First-principles data

compound	symmetry	case	functional	remark	result
Ni₂AgCu₃	P4/mmm, No. 123	-	EAM (force field)	doubtful: it relaxed to a cell whose proportions differ from the given one's by over 8%	lowest optical phonon at the zone centre (negative if imaginary) 65.19 cm⁻¹
K₃GaH₂F₄	C2/m, No. 12	-	TM	doubtful: it includes the strain energy of another functional's geometry	formation energy -2.0 eV per atom
YGaN₂	P3̄m1, No. 164	-	HSE06	-	mean electron effective mass 0.29 electron masses
MnRh₂In	P4/mmm, No. 123	-2% biaxial strain in the (001) plane	PBEsol	-	computed band gap 0.0 eV
Zr₃NiO	Cmcm, No. 63	-	PBEsol+DMFT	-	largest lasting moment of a d shell in the paramagnet 0.052 μB; largest instantaneous moment of a d shell 1.059 μB; mass enhancement of the quasiparticles 1.057
BeCdGe2As4	I-4	-	MACE-MPA-0 (machine-learned potential)	-	formation energy -0.1 eV per atom
Cu7Ag	P-6m2	-	GFN1-xTB (tight binding)	-	volume 15 Å³ per atom
SbAl₄BAs₆	P3m1, No. 156	-	OFR2	-	volume 23 Å³ per atom